First-principles data

PBEsol gives the (010) monoclinic InSn surface (space group No. 12) (6.8 Å thick) a mean nearest-neighbour distance of 3.112 Å, a slab thickness between the outermost nuclei of 4.662 Å and a min. internuclear distance of 3.058 Å.